interstitial H at the coincidence interface of Al3Sc(111) with N-terminated TiN(111), one solute atom per 0.87 nm², matched at 1:4 surface cells, rotated by 0°, TiN strained by -3.4% and -3.4%
functional: DFT (PBEsol)
remark: not checked against measurements; an idealized interface, with no sites tried inside the TiN
ΔE<sub>seg</sub> for the preferred segregation site, vs an interstitial site in bulk Al<sub>3</sub>Sc (<0 = bound): -0.77 eV

interstitial boron at the (310)[001] Σ5 symmetric tilt grain boundary of L1₂ Al<sub>3</sub>Sc, lowest-energy interstitial site, one solute atom per 1.06 nm²
functional: DFT (r2SCAN)
remark: not checked against measurements
energy of the segregated solute minus that of the solute at an interstitial site in bulk Al<sub>3</sub>Sc: -1.05 eV